Within r²SCAN+rVV10, amorphous La80Mg12Sr8 oxynitride with 6% N (remark: a learned potential made the glass) is found to have a clamped-ion relative permittivity of 4.32 and an εs of 25.3.
Within r²SCAN+rVV10, amorphous B0.36Ge0.34Si0.3O1.82 (remark: a learned potential made the glass) is found to have a clamped-ion relative permittivity of 2.28 and an εs of 4.25.
amorphous Ge34Se31Te35 was studied in r²SCAN+rVV10 (remark: a learned potential made the glass), where its clamped-ion relative permittivity equals 10.9 and its εs equals 18.7.
amorphous Al0.53La0.38Zr0.09O1.545 was studied in r²SCAN+rVV10 (remark: a learned potential made the glass), where its clamped-ion relative permittivity equals 3.52 and its εs equals 16.0.
amorphous Al0.58Mg0.21Ti0.21O1.5 was studied in r²SCAN+rVV10 (remark: a learned potential made the glass), where its clamped-ion relative permittivity equals 3.32 and its εs equals 12.0.
amorphous Ta55La18Nb16Hf11 oxide was studied in r²SCAN+rVV10 (remark: a learned potential made the glass), where its clamped-ion relative permittivity equals 4.30 and its εs equals 21.4.
Within r²SCAN+rVV10, amorphous In66Sn23Al11 oxide (remark: a learned potential made the glass) is found to have a clamped-ion relative permittivity of 4.21 and an εs of 14.9.
Within r²SCAN+rVV10, amorphous Al0.93Hf0.07O1.535 (remark: a learned potential made the glass) is found to have a clamped-ion relative permittivity of 2.95 and an εs of 9.75.
amorphous SiAlOxNy (Si:Al = 58:42, O:N = 72:28) was studied in r²SCAN+rVV10 (remark: a learned potential made the glass), where its clamped-ion relative permittivity equals 2.94 and its εs equals 7.44.
amorphous In0.5Ge0.3Si0.2O1.75 was studied in r²SCAN+rVV10 (remark: a learned potential made the glass), where its clamped-ion relative permittivity equals 3.51 and its εs equals 11.4.
amorphous Zn52Ga48 oxide was studied in r²SCAN+rVV10 (remark: a learned potential made the glass), where its clamped-ion relative permittivity equals 3.73 and its εs equals 12.4.
amorphous As30Ge26Te44 was studied in r²SCAN+rVV10 (remark: a learned potential made the glass), where its clamped-ion relative permittivity equals 16.7 and its εs equals 26.7.
amorphous Si0.36Ca0.35Al0.29O1.505 was studied in r²SCAN+rVV10 (remark: a learned potential made the glass), where its clamped-ion relative permittivity equals 2.68 and its εs equals 8.30.
amorphous Ta57Hf29Al14 oxide was studied in r²SCAN+rVV10 (remark: a learned potential made the glass), where its clamped-ion relative permittivity equals 4.08 and its εs equals 17.1.
Within r²SCAN+rVV10, amorphous Si0.36Al0.32Ti0.25P0.07O1.875 (remark: a learned potential made the glass) is found to have a clamped-ion relative permittivity of 2.96 and an εs of 8.06.
Within r²SCAN+rVV10, amorphous Si–C–N–H (29 at.% Si, 36 at.% C, 9 at.% N and 26 at.% H, density 1.934 g/cm³) (remark: a learned potential made the glass) is found to have a clamped-ion relative permittivity of 4.70 and an εs of 6.78.
amorphous Ti0.83Zr0.17O2 was studied in r²SCAN+rVV10 (remark: a learned potential made the glass), where its clamped-ion relative permittivity equals 5.68 and its εs equals 32.6.
amorphous Ge44Nb32Si24 oxide was studied in r²SCAN+rVV10 (remark: a learned potential made the glass; the cells have voids), where its clamped-ion relative permittivity equals 2.94 and its εs equals 8.05.
amorphous As5S27Se68 was studied in r²SCAN+rVV10 (remark: a learned potential made the glass), where its clamped-ion relative permittivity equals 6.73 and its εs equals 7.80.
Within r²SCAN+rVV10, amorphous B0.37Si0.32Ca0.31O1.505 (remark: a learned potential made the glass) is found to have a clamped-ion relative permittivity of 2.53 and an εs of 6.85.
Within r²SCAN+rVV10, amorphous Ge29Se16Si13Te42 (remark: a learned potential made the glass) is found to have a clamped-ion relative permittivity of 11.4 and an εs of 18.3.
Within r²SCAN+rVV10, amorphous Si90B10 oxide (remark: a learned potential made the glass) is found to have a clamped-ion relative permittivity of 2.12 and an εs of 3.65.
amorphous La0.61Si0.39O1.695 was studied in r²SCAN+rVV10 (remark: a learned potential made the glass), where its clamped-ion relative permittivity equals 3.52 and its εs equals 16.9.
amorphous Ti85Pb8Nb7 oxide was studied in r²SCAN+rVV10 (remark: a learned potential made the glass), where its clamped-ion relative permittivity equals 5.57 and its εs equals 39.1.
Within r²SCAN+rVV10, amorphous Si0.67La0.33O1.835 (remark: a learned potential made the glass) is found to have a clamped-ion relative permittivity of 2.92 and an εs of 10.4.
Within r²SCAN+rVV10, amorphous As45Se55 (remark: a learned potential made the glass) is found to have a clamped-ion relative permittivity of 8.81 and an εs of 13.3.
amorphous Ge14S16Se50Si20 was studied in r²SCAN+rVV10 (remark: a learned potential made the glass), where its clamped-ion relative permittivity equals 4.86 and its εs equals 6.86.
Within r²SCAN+rVV10, amorphous Zn0.67Ga0.26In0.07O1.16 (remark: a learned potential made the glass) is found to have a clamped-ion relative permittivity of 4.00 and an εs of 13.0.
Within r²SCAN+rVV10, amorphous SiAlOxNy (Si:Al = 87:13, O:N = 57:43) (remark: a learned potential made the glass) is found to have a clamped-ion relative permittivity of 3.00 and an εs of 6.28.
amorphous Si75Zr17B8 oxide was studied in r²SCAN+rVV10 (remark: a learned potential made the glass; the cells have voids), where its clamped-ion relative permittivity equals 2.42 and its εs equals 5.01.
amorphous Ta0.62Al0.27Ba0.11O2.065 was studied in r²SCAN+rVV10 (remark: a learned potential made the glass), where its clamped-ion relative permittivity equals 3.68 and its εs equals 15.0.
Within r²SCAN+rVV10, amorphous Ta69Si31 oxide (remark: a learned potential made the glass) is found to have a clamped-ion relative permittivity of 3.58 and an εs of 13.8.